Computed values

According to r2SCAN+rVV10, K2In2PbSn in P4mm has an atomic volume of 33.3 Å^3/atom.

According to mTASK, ordered Sn0.5Si0.5O2 in #20 has an electron band mass of 0.70 mₑ.

At the optPBE-vdW level, Sn2NbTe6 in #12 shows an atomic volume of 32.1 Å^3/atom.

At the TM level, W2Al in I4/mcm shows a ΔEf of 0.17 eV/atom.

At the DFT-LDA level, BSe in R-3m (+2% biaxial strain in the (0001) plane) shows an energy difference ΔE with respect to the unstrained lattice of 10.50 meV per atom and an average in-plane normal stress (+ tensile, − compressive) of 5.313 GPa.

At the HSE06 hybrid DFT level, GaAsS4 in #82 (on the lattice of InAsS4) shows a calculated Eg of 3.11 eV.

At the PET-OMAD-S (machine-learned potential) level, ordered Sn0.5Ge2.5C in #160 (+0.75% biaxial strain in the (0001) plane) shows an energy difference ΔE with respect to the unstrained lattice of 1.101 meV per atom and an average in-plane normal stress (+ tensile, − compressive) of 1.210 GPa.

At the mBEEF level, In4Al2NSbAs4 in #6 (remark: doubtful: it includes the strain energy of another functional's geometry) shows a ΔEf of -0.23 eV/atom.